Crystal & Space group & System & Method & Result \\
\hline
rhombohedral ZnMgSr$_{3}$As$_{2}$Se$_{2}$ & R3m & V$_{Se}$ & r²SCAN+rVV10, against HSE06's band edges & defect's donor level, below the conduction-band bottom 0.38 eV; defect's deepest level, from the nearer band edge 0.38 eV \\
half-Heusler SnPtTi & - & H$_{i}$ & r²SCAN+rVV10, against HSE06's band edges & defect's donor level, below the conduction-band bottom 0.47 eV; defect's acceptor level, above the valence-band top 0.86 eV; defect's deepest level, from the nearer band edge 0.47 eV; formation energy of interstitial H⁺ at the valence-band top 0.96 eV \\
cubic BeLiSb & F$\bar{4}$3m & H$_{i}$ & r²SCAN, against HSE06's band edges & defect's donor level, below the conduction-band bottom 1.30 eV; defect's acceptor level, above the valence-band top 0.22 eV; defect's deepest level, from the nearer band edge 0.22 eV; formation energy of interstitial H⁺ at the valence-band top 1.92 eV \\
Ca3SbBO3 & P63/mmc & Sb vacancy & r²SCAN, against HSE06's band edges & defect's donor level, below the conduction-band bottom 0.62 eV; defect's acceptor level, above the valence-band top 2.72 eV; defect's deepest level, from the nearer band edge 0.82 eV \\
orthorhombic ScBiO$_{3}$ & Pnma & Na$_{i}$ & r²SCAN, against HSE06's band edges & defect's donor level, below the conduction-band bottom 0.74 eV; defect's acceptor level, above the valence-band top 3.08 eV; defect's deepest level, from the nearer band edge 0.74 eV \\
triclinic AlMg$_{3}$CuTe$_{5}$ & P1 & Ni$_{Cu}$ & r²SCAN+rVV10, against HSE06's band edges & defect's donor level, below the conduction-band bottom 1.91 eV; defect's acceptor level, above the valence-band top 2.06 eV; defect's deepest level, from the nearer band edge 0.76 eV; peak energy of the acceptor's emission 1.73 eV; defect's classical barrier to capture 4.04 eV \\
orthorhombic In$_{2}$YSbO$_{7}$ & Cmcm & Cl$_{i}$ & r²SCAN, against HSE06's band edges & defect's donor level, below the conduction-band bottom 1.34 eV; defect's deepest level, from the nearer band edge 1.34 eV \\
pseudowollastonite-type SrSiO$_{3}$ & - & H$_{i}$ & r²SCAN, against HSE06's band edges & defect's donor level, below the conduction-band bottom 2.16 eV; defect's deepest level, from the nearer band edge 2.16 eV; defect's acceptor level, above the valence-band top 4.26 eV; formation energy of interstitial H⁺ at the valence-band top, from H2 gas -2.09 eV \\
orthorhombic BaSiN$_{2}$ & Cmce & B$_{Si}$ & r²SCAN, against HSE06's band edges & defect's donor level, below the conduction-band bottom 3.61 eV; defect's acceptor level, above the valence-band top 0.85 eV; defect's deepest level, from the nearer band edge 0.85 eV \\
monoclinic GaCaGeN$_{3}$ & Cc & Cu$_{Ga}$ & r²SCAN, against HSE06's band edges & defect's donor level, below the conduction-band bottom 3.04 eV; defect's acceptor level, above the valence-band top 1.57 eV; depth of Cu's deepest level 1.57 eV \\
magnesite (MgCO$_{3}$) & R$\bar{3}$c & Ni$_{i}$ & r²SCAN, against HSE06's band edges & defect's donor level, below the conduction-band bottom 2.88 eV; defect's acceptor level, above the valence-band top 5.94 eV; defect's deepest level, from the nearer band edge 2.88 eV \\
rhombohedral ThPI & R$\bar{3}$m & Si$_{P}$ & r²SCAN+rVV10, against HSE06's band edges & defect's donor level, below the conduction-band bottom 0.75 eV; defect's acceptor level, above the valence-band top 1.04 eV; defect's deepest level, from the nearer band edge 0.75 eV; peak energy of the acceptor's emission 0.47 eV; defect's classical barrier to capture 0.13 eV \\
orthorhombic MoWSeS$_{3}$ & Pnma & H$_{i}$ & r²SCAN+rVV10, against HSE06's band edges & defect's donor level, below the conduction-band bottom 0.46 eV; defect's acceptor level, above the valence-band top 1.21 eV; defect's deepest level, from the nearer band edge 0.46 eV; formation energy of interstitial H⁺ at the valence-band top 1.26 eV \\
tetragonal Ga$_{3}$InAs$_{4}$ & I$\bar{4}$2m & H$_{i}$ & r²SCAN, against HSE06's band edges & defect's donor level, below the conduction-band bottom 0.17 eV; defect's acceptor level, above the valence-band top 0.82 eV; defect's deepest level, from the nearer band edge 0.17 eV; formation energy of interstitial H⁺ at the valence-band top 1.39 eV \\
monoclinic CdAg$_{2}$SiSeS$_{3}$ & Cm & P$_{S}$ & r²SCAN, against HSE06's band edges & defect's donor level, below the conduction-band bottom 1.53 eV; defect's deepest level, from the nearer band edge 0.74 eV; dopant acceptor level above the valence-band top 1.12 eV \\
ScNaSi$_{2}$O$_{6}$ pyroxene & - & B$_{Si}$ & r²SCAN, against HSE06's band edges & defect's donor level, below the conduction-band bottom 6.17 eV \\